At the r2SCAN+D3(BJ) level, NbMo3S7Se [P3m1, trigonal] shows a N(E) within ~0.4 eV of EF of 0.202 states/eV per atom, a Voigt–Reuss–Hill shear modulus of 36.17 GPa, an aggregate Young's modulus Y (VRH) of 89.72 GPa, a second-order elastic constant C11 of 213.7 GPa, a second-order elastic constant C12 of 61.49 GPa and a second-order elastic constant C13 of 9.89 GPa.

According to hybrid DFT (HSE06), Sc3GaAl3N7 (scandium gallium aluminum nitride) [R3m, rhombohedral] has a calculated smallest direct gap of 3.159 eV.

At the PET-OMat-S (machine-learned potential) level, CoNi7Si2Ge2 [Pm, monoclinic] (remark: without LO-TO splitting) shows an ω_max(Γ) of 381 cm⁻¹.

According to hybrid DFT (HSE06), B8 magnesium telluride (uniaxial strain ∥ [11-20]: +2%, transverse dimensions constant) has a mean nearest-neighbour distance of 2.965 Å, a shortest bond length from Te to its first coordination sphere of 2.965 Å and a largest Te–ligand distance in the first coordination shell of 2.993 Å.